Calculated properties

hydrogen-passivated Si(100)-2×1 surface with a single H on every dimer atom, surface Si atom (bonded to 3 Si, and to Ru of the adsorbate; 1.3 Å below the adsorbate-free surface's top heavy atom; one of 2 alike) beside the adsorbed product of the step Si-H* + RuCp2 → Si-Ru(C5H5)* + CpH, 0.85 nm⁻² coverage by r2SCAN ΔSCF on r2SCAN+rVV10 geometries (remark: its lab check passed, but had no case like this; the product may have lower forms) => EB(Si 2p3/2) (adsorbate-free surface E_vac = 0, calibrated to one experimental line) 103.55 eV, Si 2p3/2 binding energy shift relative to the substrate peak -0.30 eV, initial-state contribution to the substrate-referenced silicon 2p3/2 binding-energy shift -0.21 eV, Si 2p3/2 core-level shift from the substrate line (final-state part only) -0.09 eV